First-principles data

Crystal & Case & Theory & Remark & Excess energy of H on a substitutional site over the most favorable H configuration there [eV] & Relative stability of the H interstitial (energy above the lowest-energy H state there) [eV] \\
\hline
H diffusion along the (10-11)[1-210] symmetric tilt grain boundary in hcp Ru & - & DFT (PBEsol) & the same calculation in r2SCAN missed its lab check & 1.74 & 0.00 \\
volume diffusion of H in fcc Ag & - & r2SCAN meta-GGA & this method missed its lab check & 0.67 & 0.00 \\
diffusive transport of H in a bulk bcc Mo matrix & - & DFT (PBEsol) & the same calculation in r2SCAN missed its lab check & 1.92 & 0.00 \\
H diffusion along the coincidence interface of Rh(111) with Al-terminated α-Al2O3(0001) & matched at 3:1 surface cells, rotated by 30°, Al2O3 strained by -2.2% and -2.2% & RPBE & the same calculation in r2SCAN missed its lab check; an idealized interface; the cell's two interfaces act on each other across the thin layer & 0.49 & 0.00 \\